Formula & Space group & System & Theory & Remark & Ionization potential [eV] \\
\hline
NbNaCl6 & P2_1/c & 2D form, layer number N = 1 & r2SCAN+D3(BJ) & - & 8.0 \\
3R-MoSe2 & - & 2D form, 3-layer & TPSS & doubtful & 5.0 \\